DFT results

According to r2SCAN+rVV10//rev-vdW-DF2, CCCHCHCCC* → CCHCHCC* + C2* on Mo(110) (remark: the same calculation in rev-vdW-DF2 missed its lab check; the saddle has no imaginary mode on a rigid slab) has an intrinsic activation energy of the surface step, from the adsorbed reactant of 1.12 eV.
At the rev-vdW-DF2 level, the reaction cyclo[CCHCHCHCH]* → cyclo[CCCHCHCH]* + H* on Ru(10-11) (remark: this method missed its lab check) shows an intrinsic activation energy of the surface step, from the adsorbed reactant of 0.59 eV.
At the rev-vdW-DF2 level, MoOCl4_ads → MoCl4_ads + O_ads on silicon-terminated tetragonal MoSi2(112) (remark: this method missed its lab check; the surface itself rearranges; an earlier saddle may be higher; it probably has a faster way to split; only an estimate, as no saddle converged; further bonds break past the saddle) shows an intrinsic activation energy of the surface step, from the adsorbed reactant of 0.25 eV and a transition-state energy relative to the gas-phase reactant of -2.67 eV.
At the r2SCAN+rVV10//rev-vdW-DF2 level, the surface step SiH2OC(CH3)(CHC(CH3)(O))* → SiHOC(CH3)(CHC(CH3)(O))* + H* on the Rh(211) surface (remark: the same calculation in rev-vdW-DF2 missed its lab check; the slab's lower magnetic state isn't used) shows an intrinsic activation energy of the surface step, from the adsorbed reactant of 0.01 eV.